Computed values

Crystal & System & Functional & Ground-state partial charge on Ti from Bader analysis [e] & net Bader charge of the core-ionized titanium atom, core-hole charge included [e] & Highest minus lowest initial-state Ti 2p3/2 core-level shift (CLS) among like atoms [eV] \\
\hline
clean TiN(100) surface & surface Ti atom (bonded to 5 N, and to O of the adsorbate; 0.1 Å below the adsorbate-free surface's top heavy atom; one of 3 alike) beside intact adsorbed Si(nPr)(OMe)3, surface concentration Γ = 0.56 nm⁻² & r²SCAN on r²SCAN+rVV10 geometries & 1.89 & 1.51 & 0.10 \\